* CdIn4P4S (R3m, no. 160): r²SCAN+rVV10 single-axis rms displacement u_rms (Cd, 298 K) 0.127 Å, single-axis rms displacement u_rms (In, 298 K) 0.107 Å, single-axis rms displacement u_rms (P, 298 K) 0.102 Å, single-axis rms displacement u_rms (S, 298 K) 0.111 Å
* Ca5PSb2 (Pnma, no. 62): r²SCAN+rVV10 electron density-of-states effective mass 1.1 m_0, effective density of states in the conduction band at room temperature 2.7e+19 cm^-3, spacing of the two lowest conduction bands in the spin channel of the CBM 0.08 eV, hole effective mass mp* 2.9 m_0, DOS effective mass m*_DOS (holes) 6.0 m_0, effective DOS Nv (T = 300 K) 3.7e+20 cm^-3
* AuPtSn2Sr (P4/nmm, no. 129), 197Au Mössbauer spectrum: DFT-r2SCAN nuclear quadrupole splitting of Au -0.49 mm/s, electric field gradient Vzz at Au -4.59 ×10²¹ V/m², (Vxx − Vyy)/Vzz at the Au site 0.00
* CoNiV2 (P4/mmm, no. 123): r²SCAN+SOC orbital moment of Co for c-axis magnetisation 0.040 μ_B
* Ga5IrSc3 (Amm2, no. 38), 193Ir Mössbauer spectrum: DFT-r2SCAN nuclear quadrupole splitting of Ir 0.54 mm/s, electric field gradient Vzz at Ir 3.48 ×10²¹ V/m², (Vxx − Vyy)/Vzz at the Ir site 0.05
* AgBa5Pt2 (I4/mcm, no. 140): DFT-r2SCAN electric field gradient Vzz at Pt -12.5 ×10²¹ V/m², (Vxx − Vyy)/Vzz at the Pt site 0.42
* Al2O4Pb (Ama2, no. 40): DFT-r2SCAN (remark: signs depend on the cell's orientation) linear EO (Pockels) coefficient r33 -0.03 pm/V
* InSi2Y5 (I4/mcm, no. 140): DFT-r2SCAN minimum Y–Si interatomic distance 2.91 Å, minimum Y–In interatomic distance 3.30 Å
* B-Ta2O5 (C2/c), V on Ta's site: DD-RSH-CAM free-to-bound emission linewidth at room temperature (hole capture in charge state -2) 0.83 eV
* As1.267Bi0.733Te3 (R-3m, no. 166), random-alloy phase: DFT-HSE06 energy gap to the conduction band edge at the zone-boundary point k = (0.5, 0, 0.5) 1.03 eV, band gap from the valence band maximum to the conduction band edge near k = (0.13, 0.13, 0) 1.04 eV
* AsMn3 (I4/mmm, no. 139): DFT-r2SCAN Drude plasma energy ħΩ_p 4.26 eV, vF,rms 4.30 ×10⁵ m/s, ρ0λ product 12.6 ×10⁻¹⁶ Ω m², minimum plasma frequency 3.94 eV, ħω_p (max) 4.83 eV, resistivity–mean free path product along the best axis 11.2 ×10⁻¹⁶ Ω m²
* Ca4Ag3Au (Pmm2): DFT-r2SCAN electric field gradient Vzz at Au 12.2 ×10²¹ V/m², (Vxx − Vyy)/Vzz at the Au site 0.73, size of the Au NMR quadrupolar coupling CQ 161 MHz, highest Au NQR frequency 87.6 MHz
* O8OsRbV2 (P-1, no. 2): DFT-r2SCAN ΔEf -2.12 eV atom⁻¹
* Si(111) (Fd-3m) deposited on Si3N4(0001) (P63/m): r²SCAN+rVV10 work of separation 2.73 J/m², interfacial dipole energy 0.02 eV
* La4O19Os6 (I23, no. 197): DFT-r2SCAN size of the Os NMR quadrupolar coupling CQ 418 MHz, highest Os NQR frequency 235 MHz
* AuSb2S2 (P21/m), electrons: r²SCAN+SOC (remark: The undoped crystal's own electrons and holes change the coefficient by 10 μV/K or more up to 10²¹ per cm³ at 300 K, up to 10²¹ at 600 K and up to 10²¹ at 900 K, and the second set's often at heavier doping and lower temperature too. Those values, of which some even have their sign reversed, hang on the overlap, and on giving electrons and holes the same relaxation time. r2SCAN can close a real gap. HSE06 gives these bands no gap) absolute Seebeck coefficient S(T = 300 K) at doping level N = 1e+18 cm⁻³ 2 μV/K, absolute Seebeck coefficient S(T = 300 K) at doping level N = 1e+19 cm⁻³ 2 μV/K, absolute Seebeck coefficient S(T = 300 K) at doping level N = 1e+21 cm⁻³ 1 μV/K